Computed values

HSE12 run on Ru4NiAl4Ge (space group Cm) finished: electronic density of states near the Fermi level (within about 0.4 eV) = 0.176 states/eV per atom
r2SCAN+D3(BJ) run on HfZr2S2Te4 (space group Cm) finished: average distance from S to its 3 nearest neighbors = 2.555 Å
DFT (r2SCAN) run on Mo2Pd6Pt (space group C2/m, No. 12), (100) surface plane, 11.0 Å film finished: mean nearest-neighbour (NN) spacing = 2.654 Å, slab thickness between the outermost nuclei = 10.18 Å, smallest interatomic separation = 2.561 Å
hybrid DFT (HSE06) run on Sc4Sb3Se (space group Cmmm), neutral H interstitial, 32-atom cell, from the pure elements (remark: doubtful: it includes the strain energy of another functional's geometry) finished: formation energy = 0.48 eV
GAM run on CGaV2 MAX phase, Al(Ga) defect, 1 in 8 finished: electronic density of states near the Fermi level (within about 0.4 eV) = 0.556 states/eV per atom
optB88-vdW run on HfS2Se4Sn2, Va(S)[0] defect in a sheet, 27-atom cell (remark: doubtful) finished: E_vac − E_VBM = 5.96 eV
N12 run on Bi3SbSe6 (space group P21/m, No. 11), (010) surface plane, 4.1 Å film finished: E_vac − E_VBM = 4.96 eV
TM run on Mg3Rh4Ti (space group P4/mmm, No. 123), Va(Mg)[0] defect (site 1 of 3), 32-atom cell, from the pure elements (remark: doubtful: it includes the strain energy of another functional's geometry) finished: formation energy = 3.72 eV
DFT (r2SCAN) run on CoVS3 (space group P21/m), (100) surface, 11.6 Å film finished: vacuum work function = 5.81 eV
DFT (PBEsol) run on InNiO3 (space group Pnma, No. 62), (001) surface plane, 10.2 Å film finished: electronic density of states near the Fermi level (within about 0.2 eV) = 0.313 states/eV per atom, spin polarization near the Fermi level = -16.42 %, maximum local spin moment = 0.630 μB
PET-OMAD-S (machine-learned potential) run on S3SeTi5 (space group Cm, No. 8) finished: heat of formation = -1.35 eV atom⁻¹
DFT-LDA run on CrFeSi (space group F-43m, No. 216) (remark: doubtful: it includes the strain energy of another functional's geometry) finished: heat of formation = -0.29 eV atom⁻¹
optB88-vdW run on Co3Ga3Ge (space group R-3m, No. 166), Co(Ge)[0] defect, 28-atom cell, from the pure elements (remark: doubtful: it includes the strain energy of another functional's geometry) finished: formation energy = -0.10 eV
r2SCAN+SOC run on Rh3Ru (space group Pm-3m, No. 221), (311) surface plane, 9.1 Å film (remark: doubtful: it includes the strain energy of another functional's geometry) finished: surface energy γ = 2.81 J/m2
PBEsol+DMFT run on cubic Laves phase Cr2Ti finished: long-time d-shell moment in the paramagnet (maximum over sites) = 0.098 μB, max. d-shell μ_inst = 1.993 μB
MACE-MPA-0 (machine-learned potential) run on Ba3O9Ti4 (space group R-3m, No. 166), Va(Ba)[0] defect (9-fold site), 32-atom cell, from the pure elements finished: formation energy = 1.22 eV